Calculated properties

1. Hg2AuAlTe4 in I-42m: r2SCAN+rVV10 (remark: with spin-orbit coupling) energy above competing phases 41 meV/atom
2. HBO2 in C2: r²SCAN energy above competing phases 50 meV/atom